When a magnesium–vacancy defect pair (Mg_{Hf}–V_{O}) in m-hafnium(IV) oxide (charge -1, spin 1/2, on the O site with 3 Hf at a mean 2.08 Å, about C1 symmetry, nucleus: O with 3 Hf at 2.05 to 2.11 Å, 2.11 Å from the atom with the most spin) is calculated with DD-PBE0 on HSE06 geometries, the ¹⁷O Fermi contact term is -6.95 MHz, the ¹⁷O anisotropic HFCC A_aniso (A∥ = A_iso + 2A_aniso) is -3.57 MHz, the e²qQ/h for ¹⁷O is -1.21 MHz and the net unpaired spin inside the atomic Voronoi polyhedron is 0.056 electrons. When Ge on Si's site next to interstitial O in α-quartz SiO2 [P3221] (charge +2, spin 1, about C1 symmetry, nucleus: O with 2 Si at 1.61 to 1.62 Å, 2.81 Å from the atom with the most spin) is calculated with HSE06 hybrid DFT, the ¹⁷O Fermi contact term is -1.06 MHz, the ¹⁷O anisotropic HFCC A_aniso (A∥ = A_iso + 2A_aniso) is -1.25 MHz, the e²qQ/h for ¹⁷O is -5.38 MHz, the asymmetry parameter η is 0.16, the net unpaired spin inside the atomic Voronoi polyhedron is 0.011 electrons and the p-orbital spin population in the atom's PAW sphere is 0.009 electrons. When germanium at the aluminum position (Ge_{Al}) in alpha-aluminum(III) oxide (charge -2, spin 1/2, about C3 symmetry, nucleus: O with 4 Al at 1.87 to 1.99 Å, 2.86 Å from the atom with the most spin, mean of 3 alike) is calculated with r2SCAN on HSE06 geometries (remark: this charge is never the stable one; in a test radical the isotropic part was over 25% off the all-electron value), the ¹⁷O Fermi contact term is -59.0 MHz and the ¹⁷O anisotropic HFCC A_aniso (A∥ = A_iso + 2A_aniso) is -5.71 MHz. When manganese at the gallium position (Mn_{Ga}) in indium gallium zinc oxide (InGaZnO4) [P2/m] (Ga and Zn ordered in rows, charge +1, spin 3/2, about Cs symmetry, nucleus: O with 1 Mn at 1.85 Å, 1 Ga at 1.90 Å and 1 Zn at 2.07 Å, 1.85 Å from the atom with the most spin, mean of 2 alike) is calculated with r2SCAN on HSE06 geometries (remark: in a test radical the isotropic part was over 25% off the all-electron value), the ¹⁷O Fermi contact term is -13.1 MHz and the ¹⁷O anisotropic HFCC A_aniso (A∥ = A_iso + 2A_aniso) is 4.25 MHz. We ran DD-PBE0 on HSE06 geometries on C on O's site in wurtzite ZnO [P63mc] (charge -1, spin 1/2, about C1 symmetry, nucleus: O with 4 Zn at 1.96 to 2.04 Å, 3.19 Å from the atom with the most spin) and found that its ¹⁷O Fermi contact term is -25.7 MHz, its ¹⁷O anisotropic HFCC A_aniso (A∥ = A_iso + 2A_aniso) is -5.96 MHz, its e²qQ/h for ¹⁷O is -0.23 MHz and its net unpaired spin inside the atomic Voronoi polyhedron is 0.037 electrons.